Calculated properties

Task: estimate the r²SCAN result for the recoil ejection of H from the surface of aminated monoclinic HfO2(001), with 3.8 bridging NH2 and 3.8 bridging OH per nm² (kick along the outward normal to the H atom, which has 1 H-O bond to the surface and lies 1.39 Å below the highest atom, 1.06 nm² cell at 0 K) (remark: not checked against measurements).
Answer: frozen-geometry removal energy E_rem of neutral H 5.23 eV